Simulation summary

Within r2SCAN+rVV10, the ThTe(100) (Pm-3m)/Ca3Ti2O7(100) (Cmc21) interface (remark: this method failed a lab check: work of separation) is found to have a work of separation of 2.35 J/m².

the FeAs2(010) (Pnnm)/GeS(100) (Pnma) interface was studied in r2SCAN+rVV10, where its work of separation equals 0.420 J/m², its d_min (film–substrate) equals 2.81 Å and its dipole-induced potential shift at the interface equals 0.344 eV.

Pnnm FeAs2(101) on P-4m2 AlInP2(100) [zincblende (110)] was studied in r2SCAN+rVV10, where its work of separation equals 1.67 J/m², its d_min (film–substrate) equals 2.33 Å and its dipole-induced potential shift at the interface equals -0.249 eV.

P63/mmc MnSb(10-10) on R-3m B13C2(01-12) was studied in r2SCAN+rVV10, where its work of separation equals 2.31 J/m², its d_min (film–substrate) equals 2.10 Å and its Φ(film) − Φ(substrate) equals -0.527 eV.